Simulation summary

formula; space group; method; remark; V/N [A^3/atom]
AgRh3Ni4Pt; Cm; HSE06; doubtful: the cell isn't fully relaxed; 13.6
Zr3AuC; Cmcm, no. 63; MACE-MPA-0 (machine-learned potential); -; 18.2
ScPd6Ga2; C2/m, no. 12; r2SCAN; -; 15.3
Sr4Li4Cu3AgO8; Pm, no. 6; r2SCAN; -; 14.3
Sn2Si4GeC; Pm; r2SCAN; -; 20.9
CdZnSi2As4; I-4, no. 82; HSE06; -; 22.8
ZrV6MnFe; Cm, no. 8; r2SCAN; -; 13.4
MgSc2Au2; P4/mbm; PBEsol; -; 19.9
Pr2Fe2O3Se2; I4/mmm, no. 139; PBEsol; -; 15.4
NbAu; P4/mmm, no. 123; r2SCAN; -; 17.4
SnAg; P63/mmc; HSEsol; -; 22.4
Ti2NiAl3; P63/mmc, no. 194; r2SCAN; doubtful; 14.8